- TiRhAs in No. 216: HSE06 hybrid DFT bulk modulus 181 GPa
- SnTe₅ in No. 10: PET-MAD-S 1.6 (machine-learned potential) bulk modulus 32 GPa
- HfMnAu₄ in No. 123: SevenNet-0 (machine-learned potential) bulk modulus 149 GPa
- yttrium pyrosilicate in No. 96: HSE06 hybrid DFT bulk modulus 156 GPa [observed: Y2Si2O7 (γ, P21/c): bulk modulus 112 GPa (ceramic)]